Computed values

Crystal & Space group & Case & Method & Calculated band gap [eV] \\
\hline
ordered Al$_{0.8}$Ga$_{0.2}$As & I-4 & - & HSE06 hybrid DFT & 2.11 \\
C$_{14}$H$_{12}$N$_{2}$S$_{4}$ & P-1 & - & rVV10 & 0.67 \\
ordered In$_{0.25}$Al$_{0.75}$As$_{0.25}$Sb$_{0.75}$ & Pmm2 & on the lattice of InAl3PSb3 & r2SCAN meta-GGA & 0.98 \\
Cd$_{3}$SbI$_{3}$ & Pm & - & DFT-LDA & 0.59 \\
tetragonal bilayer strontium ruthenate & - & +2% biaxial strain in the (110) plane & HSE06 hybrid DFT & 0.00 \\
KBiSeTe & R3m & - & HSE06 hybrid DFT & 1.75 \\
LaFe & Cmcm & on the lattice of LaPd & r2SCAN meta-GGA & 0.00 \\
BaBe2ZnB2O6F2 & P-3 & at 2 GPa & PBE0 & 8.04 \\